formula & case & functional & remark & isotropic ³¹P hyperfine coupling constant [MHz] & ³¹P dipolar HFC A_dip (A∥ = A_iso + 2A_dip) [MHz] \\
\hline
GaP & phosphorus vacancy defect, charge +2, spin 1/2, about C3v symmetry, nucleus: P with 4 Ga at 2.35 to 2.36 Å, 5.77 Å from the atom with the most spin, mean of 3 alike & PBEsol on HSE06 geometries & this charge is never the stable one; the isotropic part lacks core polarization; in a test radical the isotropic part was over 25% off the all-electron value & 8.04 & 3.18 \\